Calculated properties

With HSE06 on r2SCAN geometries, we obtain for a Zn atom (bonded to 4 O; to 5 O without the defect; 2.53 Å from the defect) at an O vacancy with one H 3.4 Å away (charge -1; as H on metal; the missing O was bonded to 2 In, 1 Ga and 1 Zn; the metals nearest to the vacant site are In at 1.9 Å, In at 1.9 Å, In at 2.5 Å, Zn at 2.5 Å and Ga at 3.3 Å) in amorphous indium gallium zinc oxide with an atomic ratio of In:Ga:Zn = 3:1:1 (remark: such values missed their lab check; a learned potential made the glass; metals trap two of the electrons, and in HSE06 such forms are almost never as stable as charge +1) a nuclear quadrupole coupling constant C_Q of ⁶⁷Zn of 34.0 MHz.
With HSE06 hybrid DFT, we obtain for a Ni-for-Sn substitution (Ni_Sn) in rutile tin dioxide (charge -2, spin 1, about D2h symmetry, nucleus: O with 2 Sn at 2.01 Å and 1 Ni at 2.08 Å, 2.08 Å from the atom with the most spin, mean of 2 alike) a PAW-sphere p spin population of the atom of 0.020 electrons.
Calculations on the band of the O-H stretch of OH bonded to two Zr (one mode per cell) at the reacting site after the step O-H* + HfCl4 → O-HfCl3* + HCl on ZrO2(001) (monoclinic, hydroxylated, 7.5 bridging OH/nm²) (simulation cell of 1.1 nm²) with DFT (PBEsol) (remark: not checked against measurements; the product may have lower forms) yield a per-cell infrared absorption intensity for light polarized normal to the surface of 27 km/mol.
With DFT (PBEsol), we obtain for the P21/c monoclinic phase of HfO2 with Ce dopants occupying 12.5% of cation sites (Hf28Ce4O64 SQS supercell, one configuration, matched to the polar phase's (001) plane at -2% biaxial strain, own lowest-energy orientation) (remark: not checked against measurements; the monoclinic phase is strongly distorted) a short lattice constant of the pseudocubic cell of 4.970 angstrom, a middle pseudocubic lattice parameter of 5.160 angstrom and a longest cell edge in the pseudocubic setting of 5.441 angstrom.
Calculations on a surface C atom (bonded to 3 C, and to Cl of the adsorbate; 0.1 Å above the adsorbate-free surface's top heavy atom) beside reacted BCl3 (split into BCl2 (on C) and Cl (on C)) on (2×1)-reconstructed bare diamond(100) surface with unbuckled dimers (adsorbate coverage of 0.99 per nm²) with HSE06 ΔSCF on r2SCAN+rVV10 geometries (remark: its lab check passed, but had no case like this; other products may be lower) yield a C 1s binding energy (referenced to the vacuum level of the adsorbate-free surface, calibrated to one measured line) of 292.05 eV and a C 1s chemical shift referenced to the substrate's own C 1s line of 1.05 eV.
With rev-vdW-DF2, we obtain for the elementary step SiH2I2* → SiH2I* + I* on tetragonal WSi2(112) (Si termination) with N(CH3)2 pre-adsorbed at 4.0 per nm² (A = 1.24 nm²) (remark: this method missed its lab check on clean surfaces' barriers; the barrier may be too high, as the path starts above the reactants' lowest state; the saddle has no imaginary mode on a rigid slab; the layer rearranges into a higher form than its reference, and a lower one may exist) a reaction barrier measured from the adsorbed reactant of 0.82 eV, an activation barrier for the back reaction starting from separately adsorbed products of 1.73 eV and an ETS relative to the gas-phase reactant of 0.44 eV.
With r2SCAN+rVV10, we obtain for Ba,Mo-codoped polar orthorhombic HfO2 (Pca2₁) with 3.12% Ba and 3.12% Mo on the cation sites (zero stress, single Hf30BaMoO64 SQS, single domain, axis 1 ∥ long axis, axis 3 ∥ P (fluorite reference)) (remark: not checked against measurements; uncertain, as one strain is very soft) a piezoelectric strain coefficient d31 of -6.4 pm/V, a piezoelectric strain coefficient d32 of -1.2 pm/V, a piezoelectric strain coefficient d15 of -3.4 pm/V and a piezoelectric strain coefficient d24 of 8.3 pm/V.
Calculations on the reaction SnH4(g) → SnH3* + H* (dissociative adsorption) at the two atoms of the upper terrace's last dimer (bare Si and bare Si) on otherwise hydrogen-terminated Si(001) 2x1 surface with rebonded SB-type steps (surface supercell of 4.73 nm²) with RPBE//r2SCAN+rVV10 (remark: not checked against measurements) yield an E_ads before reaction (negative = bound) of 0.02 eV and a product energy referenced to the separated reactants of -2.06 eV.
Calculations on Si on Al's site next to interstitial N in wurtzite AlN (P63mc) (charge +1, Cs symmetry, local vibrational mode: the highest of 2, mainly a stretch of N-N) with HSE06 at r2SCAN's lattice yield a harmonic wavenumber ν̃ of 1420 cm-1.
With G0W0@ωB97X-D3(BJ)//ωB97X-D3(BJ), we obtain for gaseous InMe2(NEt2) (name: (diethylamido)dimethylindium) (remark: not checked against measurements) an IE of occupied level 2, numbered from the top with degenerate levels merged of 9.5 eV, an IE of occupied level 3, numbered from the top with degenerate levels merged of 9.8 eV, an IE of occupied level 4, numbered from the top with degenerate levels merged of 12.0 eV, an IE of occupied level 5, numbered from the top with degenerate levels merged of 12.7 eV, an IE of occupied level 6, numbered from the top with degenerate levels merged of 13.2 eV and an IE of occupied level 7, numbered from the top with degenerate levels merged of 13.7 eV.
With HISS, we obtain for a pair made of a Mn-for-Ga substitution and a Ca-for-Ga substitution (Mn_Ga–Ca_Ga) in wurtzite gallium nitride (μ_tot(q = 0) = 3 μB, μ_tot(q = -1) = 4 μB) (remark: such barriers missed their lab check, and real ones can be far lower) an Eb,n (classical, CC diagram, q = 0 before capture) of 1.01 eV, a non-radiative electron-capture barrier by Marcus theory, starting from charge state 0 of 1.41 eV and a non-radiative hole-capture barrier by Marcus theory, starting from charge state -1 of 0.14 eV.
Calculations on the reaction SiCl4 → SiCl3* + Cl* (dissociative adsorption) on Cu(111) clean surface (surface supercell of 0.88 nm²) with RPBE//r2SCAN+rVV10 (remark: not checked against measurements) yield an E_ads before reaction (negative = bound) of 0.35 eV and a product energy referenced to the separated reactants of 0.32 eV.
Calculations on Re_6 cluster on the clean TaC(100) surface (unreacted adsorbed state) with RPBE (remark: the same calculation in r2SCAN+rVV10 missed its lab check) yield a heaped or upright form energy, taken relative to the flat-lying form of 0.01 eV.
With r2SCAN+rVV10, we obtain for a free-standing Hf0.5Zr0.5O2 slab (parent phase: monoclinic P21/c, orientation: (110), cation layers: 8) (interleaved Hf and Zr planes, top and bottom surfaces each with 3 HF adsorbed per 38 Å² cell) (remark: the same calculation in HSE06 missed its lab check; sensitive to the arrangement of H; the k-mesh can miss a band edge) a depth of the bulk valence band maximum below the higher of the two surface vacuum levels of 8.08 eV and a bulk-referenced ionization potential on the side with the lower vacuum level of 7.96 eV.
Calculations on gaseous Al2(CH2SiMe3)4(OiPr)2 (CH2SiMe3 has SMILES C[Si](C)(C)[CH2-]) (derived from a hypothetical crystal (space group P-1, 2 formula units per primitive cell) with the packing of the In analogue) with rev-vdW-DF2 yield a μ of 0.43 D, a ⟨Al–O⟩ of 1.871 angstrom and a ⟨Al–C⟩ of 1.975 angstrom.
With rev-vdW-DF2, we obtain for CH3CH2I* dissociation to CH2CH2I* + H* on CH2CHCH2/Ru(0001) with 2.9 CH2CHCH2 species/nm² (A = 1.02 nm²) a carbon-hydrogen distance in the activated complex (bond being broken) of 1.54 angstrom, an imaginary frequency of the transition state (magnitude, rigid slab) of 958 cm-1, a net adsorbate charge at the transition state from Bader analysis of -0.21 e and a zero-point energy correction to the forward activation energy of -0.18 eV.
Calculations on a pair made of a C-on-Si antisite and an Al-for-Si substitution (C_Si–Al_Si) in 3C-silicon carbide (3C, q = 0, S = 1/2, approx. Cs point group) with DD-PBE0 on HSE06 geometries yield a total spin population on the Al atoms of 0.05 electrons, a total spin population on the C atoms of 0.90 electrons and a total spin population on the Si atoms of 0.05 electrons.
Calculations on a pair made of a H interstitial and a N vacancy (H_i–V_N) in cubic boron nitride (charge +1, nearly C3v symmetry, local vibrational mode: the only one, mainly a stretch of B-H) with r2SCAN meta-GGA yield a change in harmonic wavenumber upon deuteration at the defect's H site of -583.4 cm-1, a ν(H)/ν(D) (harmonic, H → D at the defect) of 1.362 and an isotopic shift of the harmonic frequency on replacing ¹¹B with ¹⁰B at one site 1.22 Å from the H atom of the defect of 6.9 cm-1.
With PBE0-D3(BJ)//ωB97X-D3(BJ), we obtain for the gas-phase ligand exchange Hf(N(CH3)2)4 + SiH2Cl2 → Hf(N(CH3)2)3Cl + SiH2ClN(CH3)2 (remark: not checked against measurements) an enthalpy of reaction at 298 K of -95.3 kJ/mol.
With B3LYP-D4/C-PCM with no outer waters, we obtain for aqueous [Ge(C4H3O5)(OH)3]²⁻ (trigonal bipyramidal, singlet, ligand bound by 1 alcohol O and 1 carboxyl O; ligand, in any protonation state: L-malate) a largest harmonic vibrational wave number ν̃ of 3808 cm-1.
Calculations on the reaction HCl* + O* → OH* + Cl* on Ni(111) with RPBE//rev-vdW-DF2 (remark: not checked against measurements) yield a reaction energy relative to isolated adsorbed species, without coadsorbate interactions of -1.23 eV.
Calculations on the gas-phase abstraction Rh(EtCp)(CO)2 + H → Rh(cyclo[C(CH2CH2)CHCHCHCH])(CO)2 + H2 with PBE0-D3(BJ)//ωB97X-D3(BJ) (remark: the same calculation in ωB97M-V missed its lab check on activation energies) yield an enthalpy of activation at 298 K (doublet pathway, from separated reactants) of 28.4 kJ/mol.
With r2SCAN on PBEsol geometries, we obtain for Ti48C12N40 (amorphous) (generated by melt quenching) (remark: some light atoms bonded to each other; a learned potential made the glass) an electronic DOS N(εF) per atom of 0.37 states/(eV atom).
Calculations on the reaction AlH2(N(CH3)3)* → AlH2* + N(CH3)3* on Al-terminated NiAl(100) with r2SCAN+rVV10//rev-vdW-DF2 (remark: the same calculation in rev-vdW-DF2 missed its lab check; only an estimate, as no saddle converged) yield a reaction barrier measured from the adsorbed reactant of 1.07 eV.